Computed values

1. SrCaHfRuO6 (space group I-4): PBEsol cell length a 5.545 angstrom, unit cell dimension c 8.019 angstrom, ρ 6.778 g/cm³, mean NN distance 2.088 angstrom
2. ordered CdSe0.4Te0.6 (space group R3m, #160), shear strain of +3.38% between the [1-100] and [11-20] directions: PBE mean NN distance 2.751 angstrom, min. Se–1NN distance 2.684 angstrom, first-shell Se bond distance (max.) 2.766 angstrom